Calculated properties

Q: What does RPBE give for the Pt vacancy at the Si-terminated I4/mmm Pt<sub>2</sub>Si(110) surface (ideal bulk truncation, energetically most favorable termination) (remark: the same calculation in r2SCAN missed its lab check on pure metals' adatoms)?
A: The diffusion barrier E<sub>m</sub> along [-110] is 0.78 eV and the activation energy Q for [-110] diffusion, formation plus migration, at exact stoichiometry and 300 °C is 1.26 eV.

Task: estimate the rev-vdW-DF2 result for diffusion of the interstitial N along the coincidence interface of C54 TiSi2(001) with two sheets of graphene (matched at 1:4 surface cells, rotated by 0.1°, graphene strained by -2.8% and -3.4%, with a the shortest axis and c the longest) (remark: the same calculation in r2SCAN missed its lab check; an idealized interface).
Answer: diffusion barrier along [110] 1.68 eV, migration activation energy in-plane, at right angles to [110] 1.68 eV, minimum migration barrier over directions, relative to the bulk value 0.81 eV and migration barrier in the easiest direction minus the bulk's, plus the segregation energy -0.89 eV

Task: estimate the RPBE result for diffusion of the pair of substitutional P and a vacancy on Al sites in bulk L12 Al3Sc (remark: not checked against measurements).
Answer: migration energy (E<sub>m</sub>) 1.08 eV

Q: What does DFT (r2SCAN) give for iron hopping between interstitial positions in HfB<sub>2</sub> (hafnium diboride) (#191) (remark: not checked against measurements; a structure wasn't relaxed in its final electronic state)?
A: The migration energy in the (001) plane is 1.55 eV, the 3D migration barrier is 2.08 eV, the E<sub>int</sub> − E<sub>min</sub>, with E<sub>int</sub> for the true interstitial and E<sub>min</sub> for the lowest-energy form, on a host site is 1.04 eV and the migration barrier for purely interstitial diffusion, without occupying a host lattice site is 0.51 eV.

Q: What does optB86b-vdW on r2SCAN geometries give for tungsten hopping between interstitial positions in Ta<sub>4</sub>N<sub>3</sub> (#139) (rock-salt (B1) derivative with ordered vacancies) (remark: not checked against measurements)?
A: The migration energy in the (001) plane is 2.49 eV, the 3D migration barrier is 2.85 eV and the transition-state solution energy of W, highest saddle, vs. elemental bulk W is 11.30 eV.

Task: estimate the RPBE on r2SCAN geometries result for scandium diffusion by exchange with a vacancy in NbN (niobium nitride) (#187) (substitutional on the Nb site, paired with V_Nb) (remark: not checked against measurements; activation energies built on it missed their lab check).
Answer: migration energy in the (001) plane 2.95 eV, upper bound on the migration barrier for three-dimensional diffusion 3.30 eV and maximum saddle-point energy of the dopant-moving jumps, with the lowest dopant–vacancy pair as zero 1.71 eV

Task: estimate the DFT (PBEsol) result for diffusion of the B interstitial or interstitialcy along the Σ3 (111)[1-10] symmetric tilt grain boundary in diamond-cubic Si (charge state +1) (remark: not checked against measurements; no finite-size charge correction; not relaxed in its magnetic state).
Answer: diffusion barrier along [1-10] 1.04 eV, diffusion barrier along [11-2] 1.04 eV and minimum migration barrier over directions, relative to the bulk value -0.09 eV

Task: estimate the RPBE on r2SCAN geometries result for beryllium diffusion by exchange with a vacancy in CoSi<sub>2</sub> (cobalt disilicide) (#225) (substitutional on the Si site, paired with V_Si) (remark: not checked against measurements; an upper bound; activation energies built on it missed their lab check).
Answer: 3D migration barrier 1.43 eV and maximum saddle-point energy of the dopant-moving jumps, with the lowest dopant–vacancy pair as zero 0.86 eV

Q: What does DFT (r2SCAN) give for Sc migration by the vacancy mechanism in Nb (Im-3m) (on Nb's site, paired with a vacancy of Nb) (remark: not checked against measurements)?
A: The 3D migration barrier is 0.67 eV, the maximum saddle-point energy of the dopant-moving jumps, with the lowest dopant–vacancy pair as zero is 0.26 eV and the solute–vacancy binding energy (positive = attractive) is 0.50 eV.

Q: What does RPBE give for diffusion of the interstitial B in bulk tetragonal MoSi2 (remark: the same calculation in r2SCAN missed its lab check)?
A: The migration energy (E<sub>m</sub>) is 1.80 eV.

Q: What does RPBE give for diffusion of the pair of substitutional Mg and a vacancy on Cu sites along the Σ5 (310)[001] symmetric tilt grain boundary in θ-CuAl2 (remark: not checked against measurements; the defect's lowest form includes an antisite, and might come apart; a path might leave an antisite behind; a lower path may exist)?
A: The diffusion barrier along [001] is 1.38 eV, the diffusion barrier along [1-30] is 2.23 eV, the minimum migration barrier over directions, relative to the bulk value is 0.44 eV and the migration barrier in the easiest direction minus the bulk's, plus the segregation energy is -0.03 eV.

Task: estimate the DFT (r2SCAN) result for bismuth diffusion by exchange with a vacancy in V<sub>2</sub>AlC (vanadium aluminum carbide) (#194) (substitutional on the Al site, paired with V_Al) (remark: not checked against measurements; activation energies built on it missed their lab check).
Answer: migration energy in the (001) plane 0.94 eV and maximum saddle-point energy of the dopant-moving jumps, with the lowest dopant–vacancy pair as zero 0.48 eV

Task: estimate the PBEsol on r2SCAN geometries result for potassium diffusion by exchange with a vacancy in ZrN (zirconium nitride) (#225) (substitutional on the Zr site, paired with V_Zr) (remark: not checked against measurements; activation energies built on it missed their lab check).
Answer: 3D migration barrier 4.22 eV and maximum saddle-point energy of the dopant-moving jumps, with the lowest dopant–vacancy pair as zero 2.49 eV

Q: What does DFT (r2SCAN) give for diffusion of the pair of substitutional O and a vacancy on N sites along the Σ13 (31-40) twin boundary in WC-type TaN (remark: not checked against measurements)?
A: The diffusion barrier along [0001] is 4.77 eV, the diffusion barrier along [5-720] is 5.89 eV, the minimum migration barrier over directions, relative to the bulk value is 0.69 eV and the migration barrier in the easiest direction minus the bulk's, plus the segregation energy is -3.17 eV.

Q: What does DFT (PBEsol) give for diffusion of the pair of substitutional Cl and a vacancy on Si sites along the coincidence interface of tetragonal MoSi2(110) with Si-terminated 3C-SiC(111) (domain-matched at 4:9 surface unit cells, 0.1° twist, SiC carrying strains of -2% and -2.3%) (remark: the same calculation in r2SCAN missed its lab check; an idealized interface)?
A: The diffusion barrier along [-111] is 2.96 eV, the migration activation energy in-plane, at right angles to [-111] is 2.96 eV, the minimum migration barrier over directions, relative to the bulk value is 1.55 eV and the migration barrier in the easiest direction minus the bulk's, plus the segregation energy is -1.18 eV.

Task: estimate the PBEsol on r2SCAN geometries result for niobium hopping between interstitial positions in TaC (tantalum carbide) (#225) (remark: not checked against measurements).
Answer: 3D migration barrier 0.42 eV and transition-state solution energy of Nb, highest saddle, vs. elemental bulk Nb 12.29 eV

Task: estimate the optB86b-vdW on r2SCAN geometries result for Pd migration by the vacancy mechanism in NbB2 (P6/mmm) (on Nb's site, paired with a vacancy of Nb) (remark: not checked against measurements; an upper bound; activation energies built on it missed their lab check).
Answer: migration energy in the (001) plane 4.90 eV, upper bound on the migration barrier for three-dimensional diffusion 7.82 eV and maximum saddle-point energy of the dopant-moving jumps, with the lowest dopant–vacancy pair as zero 0.65 eV

Q: What does RPBE give for diffusion of the interstitial O along the coincidence interface of RuAl(110) with O-terminated α-quartz SiO2(0001) (domain-matched at 10:6 surface unit cells, 0° twist, SiO<sub>2</sub> carrying strains of 1.1% and -1%) (remark: the same calculation in r2SCAN missed its lab check; an idealized interface; not relaxed in its magnetic state; the interface was relaxed in a higher electronic state)?
A: The diffusion barrier along [001] is 2.43 eV, the diffusion barrier along [1-10] is 2.04 eV, the minimum migration barrier over directions, relative to the bulk value is 0.78 eV and the migration barrier in the easiest direction minus the bulk's, plus the segregation energy is -2.37 eV.

Task: estimate the DFT (r2SCAN) result for silver hopping between interstitial positions in Pd<sub>2</sub>Si (palladium silicide) (#189) (remark: not checked against measurements; the whole cell distorts, so it may depend on the cell's size).
Answer: migration energy in the (001) plane 3.32 eV, upper bound on the migration barrier for three-dimensional diffusion 3.41 eV and transition-state solution energy of Ag, highest saddle, vs. elemental bulk Ag 4.20 eV

Task: estimate the RPBE on r2SCAN geometries result for beryllium hopping between interstitial positions in Ti<sub>2</sub>CN (#141) (alloy with ordered site occupancies) (remark: not checked against measurements).
Answer: diffusion barrier along [100] 1.69 eV, 3D migration barrier 1.82 eV and transition-state solution energy of Be, highest saddle, vs. elemental bulk Be 4.85 eV

Task: estimate the DFT (r2SCAN) result for rhodium diffusion by exchange with a vacancy in NbAl<sub>3</sub> (niobium trialuminide) (#139) (substitutional on the Al site, paired with V_Al) (remark: not checked against measurements; activation energies built on it missed their lab check).
Answer: migration energy in the (001) plane 1.69 eV, upper bound on the migration barrier for three-dimensional diffusion 1.86 eV and maximum saddle-point energy of the dopant-moving jumps, with the lowest dopant–vacancy pair as zero 1.69 eV

Task: estimate the optB86b-vdW on r2SCAN geometries result for indium diffusion by exchange with a vacancy in RuSi (ruthenium monosilicide) (#221) (substitutional on the Ru site, paired with V_Ru) (remark: not checked against measurements; activation energies built on it missed their lab check).
Answer: 3D migration barrier 3.27 eV and maximum saddle-point energy of the dopant-moving jumps, with the lowest dopant–vacancy pair as zero 3.27 eV

Q: What does PBEsol on r2SCAN geometries give for silver hopping between interstitial positions in TaB<sub>2</sub> (tantalum diboride) (#191) (remark: not checked against measurements)?
A: The migration energy in the (001) plane is 3.78 eV, the upper bound on the migration barrier for three-dimensional diffusion is 4.38 eV, the transition-state solution energy of Ag, highest saddle, vs. elemental bulk Ag is 13.22 eV, the E<sub>int</sub> − E<sub>min</sub>, with E<sub>int</sub> for the true interstitial and E<sub>min</sub> for the lowest-energy form, on a host site is 4.27 eV and the migration barrier for purely interstitial diffusion, without occupying a host lattice site is 0.13 eV.

Task: estimate the RPBE on r2SCAN geometries result for germanium diffusion by exchange with a vacancy in Ni<sub>2</sub>Si (dinickel silicide) (#62) (Ni-site species + V_Ni pair, cell setting with b < a < c) (remark: not checked against measurements; activation energies built on it missed their lab check).
Answer: diffusion barrier along [010] 1.02 eV, upper bound on the migration barrier for three-dimensional diffusion 1.16 eV and maximum saddle-point energy of the dopant-moving jumps, with the lowest dopant–vacancy pair as zero 0.93 eV

Q: What does PBEsol on r2SCAN geometries give for K migration by the vacancy mechanism in PtAl2 (Fm-3m) (on Al's site, paired with a vacancy of Al) (remark: not checked against measurements; activation energies built on it missed their lab check)?
A: The 3D migration barrier is 1.72 eV.

Task: estimate the DFT (r2SCAN) result for sodium diffusion by exchange with a vacancy in VN (vanadium nitride) (#187) (on the V sublattice, in a pair with one V vacancy) (remark: not checked against measurements; a structure wasn't relaxed in its final electronic state; activation energies built on it missed their lab check).
Answer: migration energy in the (001) plane 2.49 eV, upper bound on the migration barrier for three-dimensional diffusion 2.96 eV and maximum saddle-point energy of the dopant-moving jumps, with the lowest dopant–vacancy pair as zero 0.53 eV

Task: estimate the optB86b-vdW on r2SCAN geometries result for palladium diffusion by exchange with a vacancy in RhSi (rhodium silicide) (#62) (Si-site species + V_Si pair, cell setting with b < a < c) (remark: not checked against measurements; activation energies built on it missed their lab check).
Answer: diffusion barrier along [010] 0.60 eV, upper bound on the migration barrier for three-dimensional diffusion 1.80 eV and maximum saddle-point energy of the dopant-moving jumps, with the lowest dopant–vacancy pair as zero 0.05 eV

Q: What does PBEsol on r2SCAN geometries give for rhenium hopping between interstitial positions in Ta<sub>5</sub>N<sub>6</sub> (#193) (remark: not checked against measurements; a lower path may be missing; may be a little too low, as the path may rely on the cell's periodic images)?
A: The migration energy in the (001) plane is 3.88 eV, the upper bound on the migration barrier for three-dimensional diffusion is 5.73 eV and the transition-state solution energy of Re, highest saddle, vs. elemental bulk Re is 8.06 eV.

Q: What does RPBE give for diffusion of the interstitial O along the coincidence interface of IrAl(110) with Ta-terminated WC-type TaN(0001) (domain-matched at 9:16 surface unit cells, 5.9° twist, TaN carrying strains of -0.4% and -4.2%) (remark: the same calculation in r2SCAN missed its lab check; an idealized interface)?
A: The diffusion barrier along [001] is 2.53 eV, the diffusion barrier along [1-10] is 2.53 eV, the minimum migration barrier over directions, relative to the bulk value is 2.29 eV and the migration barrier in the easiest direction minus the bulk's, plus the segregation energy is -0.86 eV.

Task: estimate the RPBE on r2SCAN geometries result for Hf migration by the interstitial mechanism in Ta4N5 (I4/m) (remark: not checked against measurements).
Answer: diffusion barrier along [001] 5.19 eV, upper bound on the migration barrier for three-dimensional diffusion 5.24 eV and transition-state solution energy of Hf, highest saddle, vs. elemental bulk Hf 4.81 eV

Task: estimate the RPBE result for diffusion of the pair of substitutional Cl and a vacancy on Si sites along the coincidence interface of C54 TiSi2(001) with Si-terminated 3C-SiC(111) (matched at 3:7 surface cells, rotated by 10.7°, SiC strained by 1.6% and 1%, with a the shortest axis and c the longest) (remark: the same calculation in r2SCAN missed its lab check; an idealized interface).
Answer: diffusion barrier along [110] 2.62 eV, migration activation energy in-plane, at right angles to [110] 2.62 eV, minimum migration barrier over directions, relative to the bulk value 1.50 eV and migration barrier in the easiest direction minus the bulk's, plus the segregation energy -1.29 eV

Task: estimate the RPBE on r2SCAN geometries result for Ir migration by the interstitial mechanism in ZrB2 (P6/mmm) (remark: not checked against measurements).
Answer: migration energy in the (001) plane 3.55 eV, upper bound on the migration barrier for three-dimensional diffusion 4.01 eV, E<sub>int</sub> − E<sub>min</sub>, with E<sub>int</sub> for the true interstitial and E<sub>min</sub> for the lowest-energy form, on a host site 3.44 eV and migration barrier for purely interstitial diffusion, without occupying a host lattice site 0.54 eV